Calculated properties

crystal & system & functional & remark & P_min (q = 0), lowest principal value of the elastic dipole tensor P_ij (P > 0 for expansion) [eV] & intermediate eigenvalue of the elastic dipole tensor in charge state 0 (positive for lattice expansion) [eV] & elastic dipole tensor, max. principal value (q = 0, > 0 for expansion) [eV] \\
\hline
sapphire (alumina) & Mg–Zn defect pair (Mg_Al–Zn_Al), lowest formation energy configuration for each q & DD-r2SCAN & the supercell may bias an open shell's anisotropy; not checked against measurements & 11.0 & 19.5 & 23.1 \\